DFT results

r²SCAN run on HoNi₂Al₅ [Immm, No. 71] finished: shear modulus G = 68 GPa, Young's modulus E = 169 GPa
the study of adsorption in HSE06 (starting from r2SCAN+rVV10's structures) run on TlErTe2 [R-3m], (0001) surface finished: energy of adsorption of CO from the Heyd–Scuseria–Ernzerhof (HSE06) functional = -0.06 eV
HSE06 run on ordered Cd₀.₅Zn₀.₅S [P4̄m2, No. 115] finished: theoretical E_gap = 2.52 eV
GGA-PBEsol run on AlN finished: magnetization M = 0.00 μ_B/atom
r²SCAN run on TiGa4C4 [P-3m1], (0001) surface (remark: on the second side of (0001), next to C and Ga) finished: r2SCAN activation energy for H₂ dissociation from the gas phase = 1.21 eV, r2SCAN energy of H₂ fragments coadsorbed on neighboring sites = 0.25 eV, r2SCAN TS energy for H₂ dissociation relative to the gas-phase molecule and clean surface = 1.21 eV
HSE06 run on scheelite-type CaSeO₄ finished: theoretical lowest direct bandgap = 5.96 eV, calculated density = 4.05 g/cm^3, decomposition energy (negative if stable) = 13 meV per atom [measured: density = 3.93 g/cm³ (tetragonal)]
r2SCAN+rVV10 run on chalcopyrite CdGeP₂ [I4̄2d, No. 122] finished: heat of formation = -0.16 eV/atom [measured: formation enthalpy = -97.2 kJ/mol]
r²SCAN run on Sc₂Ta₂C₃ [R3̄m, No. 166] finished: mean atomic volume = 13.5 A^3/atom
r2SCAN+rVV10 run on AgIn₃As₂S₂ [P4̄m2, No. 115] finished: calculated density = 5.29 g/cm^3, decomposition energy (negative if stable) = 42 meV per atom, cohesion energy = 3.36 eV/atom
r2SCAN+rVV10 run on (101̄1) 1T-GeTe₂ surface finished: vacuum work function = 5.48 eV
r2SCAN+rVV10 run on (011) Cs₃(SeH)Se surface [P2₁/c, No. 14] finished: E_surf = 0.19 J/m²
the study of adsorption in HSE06+D4 (starting from r2SCAN's structures) run on KNaGdTaO5 [P4/nmm], (111) surface, slab: large finished: energy of adsorption of OH from the D4-corrected HSE06 hybrid functional = 0.92 eV
r²SCAN run on RuCu3Si8P12 [P1] finished: mean atomic volume = 17.9 A^3/atom
r2SCAN+rVV10 run on KCuTe [P63/mmc] finished: shear modulus G = 23 GPa, Young's modulus E = 56 GPa
HSE06 run on FeIrO₄ [I4₁md, No. 109] finished: theoretical lowest direct bandgap = 0.66 eV
r²SCAN run on Pm₁₆MoSe₇O₄₈ [P1̄, No. 2] finished: mean atomic volume = 13.1 A^3/atom